First-principles data

We ran MACE-MPA-0 (machine-learned potential) on ErNbO4 (space group I-4m2) and found that its lowest zone-center optical phonon frequency (negative if imaginary) is -136.1 cm^-1. We ran PET-OMAD-S (machine-learned potential) on CsCdIBr2 (space group P4/mmm) and found that its lowest zone-center optical phonon frequency (negative if imaginary) is 13.97 cm^-1. When ordered Ge0.75Si0.25 (space group P-4m2) ((100) in-plane biaxial strain of -1%) is calculated with rVV10, the lowest zone-center optical phonon frequency (negative if imaginary) is 82.13 cm^-1. We ran PET-OMAD-S (machine-learned potential) on W3MoO12 (space group P4) and found that its lowest zone-center optical phonon frequency (negative if imaginary) is -131.2 cm^-1. We ran vdW-DF on AuNaTe (space group P6_3/mmc) (ε_[0001] = -0.5%, uniaxial) and found that its lowest zone-center optical phonon frequency (negative if imaginary) is -44.38 cm^-1. We ran PET-OMat-S (machine-learned potential) on Ba2AlTaO6 (space group P4/mmm) and found that its lowest zone-center optical phonon frequency (negative if imaginary) is 97.84 cm^-1. We ran SevenNet-0 (machine-learned potential) on NbO6Pb2Ti (space group P4/mmm) and found that its lowest zone-center optical phonon frequency (negative if imaginary) is -60.56 cm^-1. We ran MACE-MPA-0+D3(BJ) (machine-learned potential) on Ba2CaO9Ti3 (space group P-3m1) and found that its lowest zone-center optical phonon frequency (negative if imaginary) is -144.2 cm^-1. When fluorite-type cobalt disilicide (space group Fm-3m) is calculated with DFT (PBE), the lowest zone-center optical phonon frequency (negative if imaginary) is 324.4 cm^-1. When Ta2Nb2TiN5 (space group C2/m) is calculated with SevenNet-l3i5 (machine-learned potential), the lowest zone-center optical phonon frequency (negative if imaginary) is 59.78 cm^-1. We ran SevenNet-l3i5 (machine-learned potential) on ordered Sc0.25Ga0.75N (space group Pm-3m) ((110) in-plane biaxial strain of +1%) and found that its lowest zone-center optical phonon frequency (negative if imaginary) is -114.7 cm^-1. We ran DFT (PBE) on a freestanding sheet of gold(I) bromide (AuBr) and found that its lowest zone-center optical phonon frequency (negative if imaginary) is 31.22 cm^-1. We ran DFT (r2SCAN) on MgAl (space group P4/mmm) and found that its lowest zone-center optical phonon frequency (negative if imaginary) is 217.2 cm^-1. When CuPd3Sn2 (space group Immm) is calculated with DFT (PBE), the lowest zone-center optical phonon frequency (negative if imaginary) is 58.03 cm^-1. We ran DFT (PBEsol) on HfTiO4 (space group I-4m2) (-2.4% biaxial strain in the (001) plane) (remark: doubtful) and found that its lowest zone-center optical phonon frequency (negative if imaginary) is 79.78 cm^-1. When vacancy-ordered double perovskite cesium tellurium chloride (space group Fm-3m) ((001) in-plane biaxial strain of -1%) is calculated with DFT (r2SCAN), the lowest zone-center optical phonon frequency (negative if imaginary) is 46.33 cm^-1, the average high-frequency dielectric constant is 3.154, the polarization-averaged long-wavelength refractive index is 1.776 and the Δn (ne − no) is 0.000.